Computed values

Q: What does RPBE on rescaled rev-vdW-DF2 geometries give for substitutional As at the Si site 0.6 Å below the Co/Si-terminated CoSi(100) surface (remark: the same calculation in rev-vdW-DF2 missed its lab check on pure metals)?
A: The impurity segregation energy, E(this site) − E(same site type 4.4 Å deep) is -0.86 eV.

Q: What does RPBE on r²SCAN geometries give for Ru-site Li at the energy barrier top for 1/3[1-100] shear on (0001) in Ru in P6_3/mmc, #194 (remark: not checked against measurements; the reference site may not be converged)?
A: The E_seg at the site nearest the fault plane, negative for binding is -0.536 eV.

Task: estimate the HSE06 on r²SCAN geometries result for Ge on C's site at the antiphase boundary on (110) in SiC in F-43m (after sliding sideways from the ideal structure, charge 0) (remark: not checked against measurements; the reference site may not be converged).
Answer: E_seg at the site nearest the fault plane, negative for binding -2.266 eV

Q: What does RPBE on r²SCAN geometries give for Ir-site Sb at the energy barrier top for 1/6[11-2] shear on (111) in Ir in Fm-3m, #225 (remark: not checked against measurements)?
A: The E_seg at the site nearest the fault plane, negative for binding is -0.370 eV.

Task: estimate the PBEsol on r²SCAN geometries result for nitrogen interstitial at a coherent twin boundary (CTB) lying on (111) in Cu in Fm-3m, #225 (remark: not checked against measurements).
Answer: defect–fault interaction energy at the energetically preferred fault site, negative if attractive -0.120 eV

Task: estimate the HSE06 on r²SCAN geometries result for Al-site B at an IDB* on the (10-10) plane in AlN in P6_3mc, #186 (net charge 0 e) (remark: not checked against measurements).
Answer: E_seg at the site nearest the fault plane, negative for binding -0.169 eV

Q: What does PBEsol on rescaled r²SCAN geometries (VASP) give for In replacing Ge at the coherent twin interface with (111) twin plane in Ge in Fd-3m, #227 (net charge -1 e) (remark: not checked against measurements)?
A: The E_seg at the site nearest the fault plane, negative for binding is -0.016 eV.

Q: What does RPBE on r²SCAN geometries give for Cd on Mo's site at the coherent twin boundary on (112) in Mo in Im-3m (remark: not checked against measurements)?
A: The E_seg at the site nearest the fault plane, negative for binding is -0.198 eV and the minimum segregation energy among sites near the fault, negative if attractive is -0.237 eV.